DFT results

The initial uptake of tetrakis(tert-butoxo)hafnium with no inhibitor on bare TiN(100) against amorphous HfO2 terminated by 6.7 OH per nm² (precursor gas at 10 Pa) was studied in transition-state theory on r²SCAN+rVV10 (no better than guessing on published processes) (remark: this method missed its lab check on sticking probabilities; first steps on ideal surfaces, not a film's selectivity; one patch of a glass that a learned potential made; this approach missed its lab check on selectivity; uptake on TiN(100) may be too high), where its lg of the uptake rate on TiN(100) relative to that on HfO2, at 150 °C equals 0.0, its lg of the uptake rate on TiN(100) relative to that on HfO2, at 250 °C equals 0.0 and its lg of the uptake rate on TiN(100) relative to that on HfO2, at 350 °C equals 0.0.